Crystal & Space group & Method & Remark & Lowest optical-branch frequency at the BZ center (negative for an imaginary mode) [1/cm] \\
\hline
C1 Hf2 N1 Zr1 & No. 160 & SevenNet-0 (machine-learned potential) & - & 62.86 \\
CdZn4S5 & R3m & Stillinger-Weber (force field) & - & 46.80 \\
Co1 Fe2 Ni1 & No. 51 & MEAM (force field) & doubtful: it relaxed to a cell whose proportions differ from the given one's by over 8% & 132.1 \\
Co1 Ge1 Ni1 Si1 & No. 4 & PET-OMat-S (machine-learned potential) & - & 128.1 \\
Ag3 Cu1 Sn2 & No. 71 & PET-OMat-S (machine-learned potential) & - & 55.34 \\
In2 Ni1 & No. 140 & GGA-PBE & - & 81.18 \\
Ta2AsP & Imm2 & GGA-PBE & - & 126.2 \\
ordered Hf₀.₅Zr₀.₅N & No. 187 & PET-OMAD-S (machine-learned potential) & - & 151.5 \\
NbMoN2 & P63/mmc & MACE-MPA-0 (machine-learned potential) & - & 88.65 \\
Ge2 Mo1 Ru1 & No. 4 & PET-OMat-S (machine-learned potential) & - & 90.22 \\
Co3 Pd1 & No. 47 & MACE-MPA-0 (machine-learned potential) & - & 120.6 \\
CaEu & P-6m2 & MACE-MPA-0 (machine-learned potential) & - & 59.25 \\
Ge1 Si1 W1 & No. 12 & PET-OMAD-S (machine-learned potential) & - & 122.5 \\
As1 Ga1 Ni2 & No. 31 & PET-OMat-S (machine-learned potential) & - & 96.34 \\
Al1 Ga1 Se3 & No. 8 & GGA-PBEsol & - & 47.78 \\
Pb6 S5 Se1 & No. 164 & GGA-PBEsol & - & 30.08 \\
YScInN3 & I4mm & PET-OMAD-S (machine-learned potential) & - & 112.3 \\
Bi1 Sb3 Te6 & No. 6 & PET-OMat-S+D3(BJ) (machine-learned potential) & - & 36.57 \\
N1 Ti1 Zr1 & No. 65 & PET-MAD-S 1.6 (machine-learned potential) & - & 41.56 \\
TiSiO4 & Cmmm & GGA-PBE & - & 40.62 \\
TaNbW3 & I4mm & MACE-MPA-0 (machine-learned potential) & - & 92.61 \\
ordered ZnSe₀.₅Te₀.₅ & No. 31 & GGA-PBEsol & - & 42.35 \\
Au1 Pb4 Rh1 & No. 97 & PET-OMat-S (machine-learned potential) & - & 33.35 \\
Bi2 Si1 Zn1 & No. 160 & PET-MAD-S 1.6 (machine-learned potential) & - & 35.95 \\